Compound; Case; Theory; Remark; Result
α-cristobalite SiO2(101) surface with 4.9 single silanol groups per nm²; "C atom (in C4H12NSi; bonded to 2 H, N and C; one of 2 alike) of the adsorbed product of the step O-H* + SiH2(NEt2)2 → O-SiH2(NEt2)* + HNEt2, 0.61 nm⁻² coverage"; r²SCAN+rVV10; the product may have lower forms; "minimum bond distance r_min(C–H) 1.09 angstrom; C-H bond length (max) 1.10 angstrom; d(C–N) 1.49 angstrom; carbon–carbon bond length 1.52 angstrom; height along the surface normal, measured from the adsorbate-free slab's topmost heavy atom 1.8 angstrom"
clean RuAl(110) slab; C atom (bonded to 3 H and N) of intact adsorbed HNEtMe, 1.00 nm⁻² coverage; r²SCAN+rVV10; -; "minimum bond distance r_min(C–H) 1.09 angstrom; C-H bond length (max) 1.10 angstrom; d(C–N) 1.48 angstrom; height along the surface normal, measured from the adsorbate-free slab's topmost heavy atom 3.0 angstrom"
bare Mo(110) surface; C atom (bonded to 2 H and C, and to 3 Mo of the surface) of intact adsorbed (2,4-dimethylpentadienyl)(ethylcyclopentadienyl)ruthenium, 0.89 nm⁻² coverage; r²SCAN+rVV10; partly dissociated, with a bond stretched by over 18%; "minimum bond distance r_min(C–H) 1.12 angstrom; C-H bond length (max) 1.13 angstrom; carbon–carbon bond length 1.51 angstrom; distance from C to the nearest surface Mo atom 2.33 angstrom; maximum C–Mo bond distance to the substrate 2.61 angstrom; height along the surface normal, measured from the adsorbate-free slab's topmost heavy atom 1.8 angstrom"
(2×2)-O_hcp/Ru(0001) at θ_O = 0.25; "C atom (in C11H13Hf; bonded to 3 H and Hf) of reacted HfCp2Me2 (split into C11H13Hf (on O) and CH3 (on Ru)), 0.99 nm⁻² coverage"; r²SCAN+rVV10; other products may be lower; "minimum bond distance r_min(C–H) 1.09 angstrom; C-H bond length (max) 1.10 angstrom; d(C–Hf) 2.27 angstrom; height along the surface normal, measured from the adsorbate-free slab's topmost heavy atom 2.0 angstrom"